First-principles data

K2Li2SnTe4 (No. 42), +3.6% (001) biaxial strain by DFT-r2SCAN → strain energy 10.30 meV/atom, average of the two in-plane principal stresses (tension taken as positive) 1.325 GPa
AgH4MoNSe4 (No. 82) by DFT (LDA) (remark: doubtful: it includes the strain energy of another functional's geometry) → ΔEf -0.35 eV per atom